Calculated properties

WSTe [No. 6], two-dimensional (2D) nanosheet, 1 monolayer by optB88-vdW → electron affinity 3.9 eV